HSE06 gives neutral antisite Zr on the Ge sublattice (ZrGe) in ZrNbGe2Sb2 (P4mm, No. 99) (24-atom cell) a near-Fermi-level density of states (DOS, window half-width ≈ 0.4 eV) of 0.295 states/eV per atom.
AM05 predicts that substitutional Zn on the Cu site (ZnCu) in delafossite CuFeO2 (R-3m, No. 166) (25% Zn) has a near-Fermi-level density of states (DOS, window half-width ≈ 0.4 eV) of 0.688 states/eV per atom, a near-E_F spin polarization of -39.73 %, a M_tot per cell of 17.95 μB and a highest spin magnetic moment among all atomic sites of 3.789 μB.
r2SCAN gives substitutional In on the Sn site (InSn) (5-fold site) in CaRhIrSn2 (P4/nmm, No. 129) (12.5% In) a near-Fermi-level density of states (DOS, window half-width ≈ 0.4 eV) of 0.444 states/eV per atom.
PBEsol gives Ta2Cr3Fe (R-3m) a near-Fermi-level density of states (DOS, window half-width ≈ 0.4 eV) of 1.268 states/eV per atom, a near-E_F spin polarization of 7.06 % and a highest spin magnetic moment among all atomic sites of 0.863 μB.
HSE06 gives substitutional Pt on the Cu site (PtCu) in Mo6IrCu (Pm-3, No. 200) (1 in 4) a near-Fermi-level density of states (DOS, window half-width ≈ 0.4 eV) of 0.792 states/eV per atom.
r2SCAN+SOC gives a neutral Pt vacancy defect (VPt) in TaPt2 (Immm, No. 71) (27-atom cell) a near-Fermi-level density of states (DOS, window half-width ≈ 0.4 eV) of 0.525 states/eV per atom.
LDA gives TiAgAl5 (Cm, No. 8) a near-Fermi-level density of states (DOS, window half-width ≈ 0.4 eV) of 0.492 states/eV per atom.
TASK predicts that neutral He at an interstitial site (He_i) in YPdAs (P4/nmm, No. 129) (24-atom cell) has a near-Fermi-level density of states (DOS, window half-width ≈ 0.4 eV) of 0.067 states/eV per atom.
r2SCAN+SOC predicts that a neutral Sc-on-Zr antisite in Sc3Zr3FeBi2 (P-62m) (27-atom cell) (remark: doubtful: the cells may differ in a second way, such as a distortion that only some of them made, so their differences needn't come from the stated change) has a near-Fermi-level density of states (DOS, window half-width ≈ 0.4 eV) of 0.918 states/eV per atom.
HSE06 predicts that neutral antisite Al on the Hf sublattice (AlHf) in Hf2Cr3Al (R-3m, No. 166) (24-atom cell) has a near-Fermi-level density of states (DOS, window half-width ≈ 0.4 eV) of 0.708 states/eV per atom.
SCAN+rVV10 predicts that SrCa2Pd2 (P4/mbm, No. 127) has a near-Fermi-level density of states (DOS, window half-width ≈ 0.4 eV) of 0.396 states/eV per atom.
r2SCAN predicts that substitutional Bi on the Ge site (BiGe) in Sc4Rh7Ge6 (Im-3m, No. 229) (16.7% Bi) has a near-Fermi-level density of states (DOS, window half-width ≈ 0.4 eV) of 0.378 states/eV per atom.